Simulation summary

Task: estimate the HSE06 result for ordered Cd$_{0.5}$Zn$_{0.5}$GeO$_3$ (space group C2/c).
Answer: net moment 0.00 μB/atom

Q: What does r2SCAN give for I$_2$O$_{21}$Zn$_{14}$ (space group P$\bar{3}$)?
A: The net moment is 0.00 μB/atom.

Task: estimate the HSE06+D3 result for arsenic sulfoiodide (space group P2$_1$/c).
Answer: net moment 0.00 μB/atom

Q: What does r²SCAN+rVV10 give for Cs6Pd5Se12 (space group P-1)?
A: The net moment is 0.00 μB/atom.

Q: What does PBEsol give for tantalum monosulfide (space group P$\bar{6}$m2)?
A: The net moment is 0.00 μB/atom.

Q: What does PBE give for hafnium titanium nitride (HfTiN) (space group Cmmm)?
A: The net moment is 0.00 μB/atom.

Q: What does rev-vdW-DF2 give for ditantalum hydride (space group Cm)?
A: The net moment is 0.00 μB/atom.

Task: estimate the r2SCAN result for Mo$_5$P$_2$Si (space group I4/mcm).
Answer: net moment 0.00 μB/atom

Task: estimate the PBE result for barium tellurite (space group R3m).
Answer: net moment 0.00 μB/atom

Q: What does r2SCAN give for α-PbO2-type titanium dioxide?
A: The net moment is 0.00 μB/atom.

Q: What does r2SCAN give for tin phosphide (Sn$_3$P$_4$) (space group P2$_1$/c)?
A: The net moment is 0.00 μB/atom.

Task: estimate the r²SCAN+rVV10 result for Pt$_2$SbTe (space group P$\bar{6}$m2).
Answer: net moment 0.00 μB/atom

Q: What does HSE06 give for BLi$_4$N$_5$ (space group C2/m)?
A: The net moment is 0.00 μB/atom.

Task: estimate the r²SCAN+rVV10 result for NaPbBi$_2$ intermetallic (space group P4/mmm).
Answer: net moment 0.00 μB/atom

Q: What does HSE06 give for SrGa$_2$Sn$_4$ intermetallic (space group Pm)?
A: The net moment is 0.00 μB/atom.

Q: What does r2SCAN give for TbRh2P2 (space group P4/nmm) (remark: 4f moments left out)?
A: The net moment is 0.00 μB/atom.